{"compound": "GaN", "space_group": "P6_3mc", "system": "interstitial Li at the threading screw (c-type) dislocation, pure screw, b = [0001] along its own line, minimum-energy core found, single defect in a cell 10.4 Å long along the line", "method": "r2SCAN", "distance between Li and its closest neighboring atom at the core, charge +1 [Å]": 1.84, "net atomic charge of Li at the dislocation core from Löwdin population analysis, charge state +1 [e]": 0.81, "distance from the dislocation core center to the most stable site, q = +1 [Å]": 0.8, "excess Voronoi volume, in the undecorated dislocation core, of the lowest-energy site for defect charge +1 [%]": 1.9}